Calculated properties

According to DFT-r2SCAN, an iridium-for-yttrium substitution (Ir_Y) in cubic yttrium sesquioxide (8a site, CN = 6 (O), d_avg = 2.28 Å) (remark: this charge state isn't settled) has an iridium Bader net charge at a total defect charge of -3 of -0.13 e and an iridium Bader net charge at a total defect charge of -4 of -0.58 e.